According to ωB97M-V//ωB97X-D3(BJ), gaseous Zr(OtBu)2 (name: bis(tert-butoxo)zirconium) has a Zr-centred 5s character of the orbital holding the additional electron in the structurally relaxed anion of 67 %, a Zr-centred 4d character of the orbital holding the additional electron in the structurally relaxed anion of 26 %, a weight of the relaxed anion's excess-electron orbital outside the span of the occupied free-atom shells of 5 % and an RMS orbital radius of the additional electron in the relaxed negative ion of 2.6 Å. According to ωB97M-V//ωB97X-D3(BJ), gaseous ZrO2 (name: zirconium dioxide) has a Zr-centred 5s character of the orbital holding the additional electron in the structurally relaxed anion of 63 %, a Zr-centred 4d character of the orbital holding the additional electron in the structurally relaxed anion of 10 %, a weight of the relaxed anion's excess-electron orbital outside the span of the occupied free-atom shells of 24 % and an RMS orbital radius of the additional electron in the relaxed negative ion of 2.3 Å.